DFT results

formula; symmetry; case; theory; remark; electronic DOS in a window of about ±0.4 eV centered on the Fermi energy [states/eV per atom]
tetragonal YZnIn2; P4/mmm; -; hybrid DFT (HSE06); -; 0.293
tetragonal TiAuIn2; P4/mmm; point defect Ag_In, site fraction 1/16; DFT (r2SCAN); -; 0.561
tetragonal Hf9In2Al; P4/mmm; neutral point defect Al_In, simulation box of 24 atoms; optB88-vdW; -; 0.853
orthorhombic Ca5InSi2; Fmmm; neutral point defect Vac_Si, simulation box of 32 atoms; DFT (r2SCAN); -; 0.500
trigonal Y2HfN3; P-3m1; point defect Sn_Hf, site fraction 1/4; DFT (r2SCAN); -; 0.220
MgSc2Hf; R-3m; neutral Sc-on-Hf antisite, 36-atom cell; hybrid DFT (HSE06); -; 0.835
cubic TiNb3CN3; Pm-3m; -; DFT (r2SCAN); -; 0.452
TiMoAl6; P4/mmm; -; r2SCAN-L; -; 0.338
monoclinic Ta2MoAlN2; P2_1/m; neutral point defect Vac_Mo, simulation box of 24 atoms; hybrid DFT (HSE06); -; 0.209
SrIr4Zn8; C2/m; neutral Ir-on-Zn antisite (next to 4 Ir and 6 Zn), 26-atom cell; r2SCAN+SOC; -; 0.455
Ni3InSn5; P6/mmm; neutral Sn vacancy (next to 6 Ni), 27-atom cell; HSEsol; -; 0.430
tetragonal La2Pd4Zn3In; P-4m2; neutral point defect Vac_La, simulation box of 30 atoms; vdW-DF; -; 0.560
Mo2GaC MAX phase; P6_3/mmc; point defect Si_C, site fraction 1/8; hybrid DFT (HSE06); -; 0.378
orthorhombic MgHf3N; Cmcm; point defect As_N, 25% As doping; DFT (LDA); -; 0.603
HfTiNbN3; P3m1; -; DFT (r2SCAN); doubtful: the result may have an error that comes from the set-up or the analysis; 0.399
tetragonal VRuIr6; P4/mmm; neutral point defect Ir_Ru, simulation box of 32 atoms; r2SCAN+SOC; -; 0.873
hexagonal Ti3InN2; P6_3/mmc; neutral point defect H_i, simulation box of 48 atoms; hybrid DFT (HSE06); -; 0.398
BaPt4In6; P-6m2; neutral In vacancy (11-fold site), 33-atom cell; HSE03; -; 0.343
cubic V7Rh; Im-3m; -; r2SCAN+rVV10; -; 1.188
L12 TaCo3; Pm-3m; Sb substituting for Ta, 12.5% Sb; AM05; -; 1.201
tetragonal Nb2RuIr9; P4/mmm; neutral point defect Vac_Ru, simulation box of 48 atoms; SG4; -; 0.709
cubic SrCa3Mg; Pm-3m; point defect Zn_Mg, site fraction 1/6; r2SCAN+rVV10; -; 0.984
tetragonal Mg7Sc; I4/mmm; neutral point defect Vac_Mg (next to 12 Mg), simulation box of 72 atoms; hybrid DFT (HSE06); -; 0.451
tetragonal NbW2Mo5; I4/mmm; -; TM; -; 0.490